DFT results

Q: What does PBEsol on r2SCAN+rVV10 geometries give for BaSnO3 in its perovskite form ((001) layer biaxially strained by -1%, P4/mmm space group, pseudocubic a axis no longer than b) (remark: not checked against measurements; functionals give different space groups)?
A: The ⟨Z*aa⟩ of O is -2.40 e, the mean Born effective charge Z*bb of O is -2.40 e and the average c-axis Born charge of oxygen is -2.41 e.

Q: What does PBEsol on r2SCAN+rVV10 geometries give for rutile TiO2 with 2 Al for Ti and 1 O vacancy in 16 formula units (lowest arrangement found, (110) film strained 50% of the way to the lattice of MoO2, space group Cm, the ideal rutile cell's axes a ≤ b) (remark: not checked against measurements; the rutile cell can't hold a distortion that may lower it; for one orientation of the dopants)?
A: The ⟨Z*aa⟩ of O is -2.64 e, the mean Born effective charge Z*bb of O is -2.64 e and the average c-axis Born charge of oxygen is -3.43 e.

Q: What does PBEsol on r2SCAN+rVV10 geometries give for zirconium-alloyed rutile TiO2 containing 1 Zr in place of Ti per 8 formula units ((110) film coherently strained to RuO2, space group P1, ideal rutile axes with a ≤ b) (remark: not checked against measurements; functionals give different space groups; for one orientation of the dopants)?
A: The ⟨Z*aa⟩ of O is -3.15 e, the mean Born effective charge Z*bb of O is -3.14 e and the average c-axis Born charge of oxygen is -3.62 e.

Q: What does PBEsol on r2SCAN+rVV10 geometries give for a (001) SrTiO3/CaHfO3 perovskite SL (1 and 1 cation planes in turn, stress-free, space group Pc, pseudocubic axes a ≤ b) (remark: not checked against measurements)?
A: The ⟨Z*aa⟩ of O is -2.79 e, the mean Born effective charge Z*bb of O is -2.79 e and the average c-axis Born charge of oxygen is -2.85 e.

Q: What does PBEsol on r2SCAN+rVV10 geometries give for a (100) superlattice of anatase TiO2 and HfO2 (1 and 1 cation planes in turn, stress-free, space group P21/m, the ideal anatase cell's axes) (remark: not checked against measurements)?
A: The ⟨Z*aa⟩ of O is -2.74 e, the mean Born effective charge Z*bb of O is -2.83 e and the average c-axis Born charge of oxygen is -2.59 e.

Task: estimate the PBEsol on r2SCAN+rVV10 geometries result for SrTiO3 in the perovskite structure with 1 La and 1 Al substituting for Sr and Ti, respectively, per 4 f.u. (lowest arrangement found, (110) film at -2% biaxial strain, space group Pm, pseudocubic axes a ≤ b) (remark: not checked against measurements; for one orientation of the dopants; its symmetry isn't settled).
Answer: ⟨Z*aa⟩ of O -2.95 e, mean Born effective charge Z*bb of O -2.95 e and average c-axis Born charge of oxygen -2.94 e

Task: estimate the PBEsol on r2SCAN+rVV10 geometries result for rs-MgO (16-f.u. supercell, 4 Mg replaced with Be) (1 SQS cell, (001) film, biax. strain +1%, sp. gr. P1, apc ≤ bpc) (remark: not checked against measurements).
Answer: ⟨Z*aa⟩ of O -1.95 e, mean Born effective charge Z*bb of O -1.95 e and average c-axis Born charge of oxygen -1.94 e

Task: estimate the PBEsol on r2SCAN+rVV10 geometries result for lutetium-doped TiO2 anatase with interstitial hydrogen (1 Lu in place of Ti and 1 H_int in 8 formula units) (minimum-energy configuration among those tried, stress σ = 0, SG Cm, ideal anatase axes a ≤ b) (remark: not checked against measurements).
Answer: ⟨Z*aa⟩ of O -2.91 e, mean Born effective charge Z*bb of O -3.07 e, average c-axis Born charge of oxygen -2.68 e, ⟨Z*aa⟩ of H 0.36 e, mean Born effective charge Z*bb of H 0.76 e and average c-axis Born charge of hydrogen 0.39 e

Task: estimate the PBEsol on r2SCAN+rVV10 geometries result for rutile TiO2 with 5 Zr for Ti in 8 formula units (one quasi-random cell, stress-free, space group Imm2, the ideal rutile cell's axes a ≤ b) (remark: not checked against measurements).
Answer: ⟨Z*aa⟩ of O -2.80 e, mean Born effective charge Z*bb of O -2.80 e and average c-axis Born charge of oxygen -3.38 e

Task: estimate the PBEsol on r2SCAN+rVV10 geometries result for a (111) superlattice of rock-salt MgO and BeO (1 and 1 cation planes in turn, stress-free, space group R32, pseudocubic axes a ≤ b ≤ c) (remark: not checked against measurements; the rock-salt cell is probably only metastable; the structure is a saddle, not a minimum).
Answer: ⟨Z*aa⟩ of O -2.04 e, mean Born effective charge Z*bb of O -2.04 e and average c-axis Born charge of oxygen -2.04 e

Q: What does PBEsol on r2SCAN+rVV10 geometries give for perovskite SrSnO3 ((111) film at -2% biaxial strain, space group P21/c, pseudocubic axes a ≤ b ≤ c) (remark: not checked against measurements)?
A: The ⟨Z*aa⟩ of O is -2.26 e, the mean Born effective charge Z*bb of O is -2.27 e and the average c-axis Born charge of oxygen is -2.27 e.

Task: estimate the PBEsol on r2SCAN+rVV10 geometries result for anatase TiO2 with 4 Ta_Ti + 1 Ti vacancy per 12 f.u. (relaxed to zero stress, lowest-energy configuration sampled, SG P1, axes as in ideal anatase, a ≤ b) (remark: not checked against measurements).
Answer: ⟨Z*aa⟩ of O -3.02 e, mean Born effective charge Z*bb of O -3.03 e and average c-axis Born charge of oxygen -2.66 e

Q: What does PBEsol on r2SCAN+rVV10 geometries give for rutile TiO2 with 2 Sc for Ti and 1 O vacancy in 8 formula units (lowest arrangement found, (001) film at 0% biaxial strain, space group Imm2, the ideal rutile cell's axes a ≤ b) (remark: not checked against measurements)?
A: The ⟨Z*aa⟩ of O is -2.70 e, the mean Born effective charge Z*bb of O is -2.70 e and the average c-axis Born charge of oxygen is -3.12 e.

Q: What does PBEsol on r2SCAN+rVV10 geometries give for anatase TiO2 with 2 Y for Ti and 2 Cl for O in 8 formula units (lowest arrangement found, stress-free, space group P-1, the ideal anatase cell's axes a ≤ b) (remark: not checked against measurements; functionals give different forms of the anatase cell)?
A: The ⟨Z*aa⟩ of O is -3.00 e, the mean Born effective charge Z*bb of O is -2.43 e, the average c-axis Born charge of oxygen is -2.48 e, the ⟨Z*aa⟩ of Cl is -0.83 e, the mean Born effective charge Z*bb of Cl is -1.80 e and the average c-axis Born charge of chlorine is -1.20 e.

Q: What does PBEsol on r2SCAN+rVV10 geometries give for AgTaO3 in its perovskite form (fully relaxed, R-3c, pseudocubic setting, a ≤ b ≤ c) (remark: not checked against measurements)?
A: The ⟨Z*aa⟩ of O is -3.42 e, the mean Born effective charge Z*bb of O is -3.42 e and the average c-axis Born charge of oxygen is -3.42 e.

Q: What does PBEsol on r2SCAN+rVV10 geometries give for cerium-alloyed rutile TiO2 containing 1 Ce in place of Ti per 8 formula units (stress-free, space group Cm, the ideal rutile cell's axes a ≤ b) (remark: not checked against measurements; its symmetry isn't settled)?
A: The ⟨Z*aa⟩ of O is -2.84 e, the mean Born effective charge Z*bb of O is -2.84 e and the average c-axis Born charge of oxygen is -3.58 e.

Q: What does PBEsol on r2SCAN+rVV10 geometries give for RP-phase Sr2TiO4 co-doped with 2 La at the Sr site and 2 Sc at the Ti site per 4 f.u. (lowest arrangement found, stress-free, space group Pc, the ideal Ruddlesden-Popper cell's axes a ≤ b) (remark: not checked against measurements)?
A: The ⟨Z*aa⟩ of O is -2.72 e, the mean Born effective charge Z*bb of O is -2.72 e and the average c-axis Born charge of oxygen is -2.64 e.

Q: What does PBEsol on r2SCAN+rVV10 geometries give for rutile TiO2 with 1 Zr for Ti in 8 formula units ((001) film at +2% biaxial strain, space group C2, the ideal rutile cell's axes a ≤ b) (remark: not checked against measurements)?
A: The ⟨Z*aa⟩ of O is -2.82 e, the mean Born effective charge Z*bb of O is -2.82 e and the average c-axis Born charge of oxygen is -3.66 e.

Task: estimate the PBEsol on r2SCAN+rVV10 geometries result for a periodic (001) heterostructure of rutile-structured TiO2 and GeO2 ((m, n) = (2, 1) cation layers, stress σ = 0, SG P21/c, ideal rutile basis, a ≤ b) (remark: not checked against measurements).
Answer: ⟨Z*aa⟩ of O -2.77 e, mean Born effective charge Z*bb of O -2.77 e and average c-axis Born charge of oxygen -3.22 e

Q: What does PBEsol on r2SCAN+rVV10 geometries give for SrTiO3 in its perovskite form ((111) layer biaxially strained by -3%, C2/m space group, pseudocubic axes a, b, c sorted from shortest to longest) (remark: not checked against measurements)?
A: The ⟨Z*aa⟩ of O is -3.25 e, the mean Born effective charge Z*bb of O is -3.28 e and the average c-axis Born charge of oxygen is -3.28 e.

Q: What does PBEsol on r2SCAN+rVV10 geometries give for GdScO3 in its perovskite form ((001) layer biaxially strained by -2%, P21/m space group, pseudocubic a axis no longer than b) (remark: not checked against measurements)?
A: The ⟨Z*aa⟩ of O is -2.73 e, the mean Born effective charge Z*bb of O is -2.50 e and the average c-axis Born charge of oxygen is -2.69 e.

Q: What does PBEsol on r2SCAN+rVV10 geometries give for anatase-phase TiO2 in which cerium replaces 1 of the titanium atoms in 16 formula units (stress-free, space group C2, the ideal anatase cell's axes a ≤ b) (remark: not checked against measurements)?
A: The ⟨Z*aa⟩ of O is -3.22 e, the mean Born effective charge Z*bb of O is -3.22 e and the average c-axis Born charge of oxygen is -2.83 e.

Q: What does PBEsol on r2SCAN+rVV10 geometries give for rs-MgO (16-f.u. supercell, 1 Mg replaced with Be) ((111) film at +2% biaxial strain, space group Cm, pseudocubic axes a ≤ b ≤ c) (remark: not checked against measurements)?
A: The ⟨Z*aa⟩ of O is -1.97 e, the mean Born effective charge Z*bb of O is -1.98 e and the average c-axis Born charge of oxygen is -1.98 e.

Task: estimate the PBEsol on r2SCAN+rVV10 geometries result for anatase TiO2 with 2 Er for Ti and 1 O vacancy in 12 formula units (lowest arrangement found, stress-free, space group P1, the ideal anatase cell's axes a ≤ b) (remark: not checked against measurements).
Answer: ⟨Z*aa⟩ of O -3.00 e, mean Born effective charge Z*bb of O -2.65 e and average c-axis Born charge of oxygen -2.67 e